{"compound": "decomposition of SiCl4* to SiCl3* + Cl* over silicon-terminated Mo3Si(110) with preadsorbed fluorine (14.8 atoms/nm²)", "system": "1.35 nm² surface supercell", "method": "r²SCAN+rVV10//rev-vdW-DF2", "remark": "the same calculation in rev-vdW-DF2 missed its lab check on clean surfaces' barriers; the surface itself rearranges; the layer rearranges into a higher form than its reference, and a lower one may exist; the layer has a lower arrangement that the search missed; the barrier may be too high, as the path starts above the reactants' lowest state; may include a further rebuilding of the surface; no saddle was found on the path", "height of the proposed path's energy maximum above the individually adsorbed products [eV]": 2.21}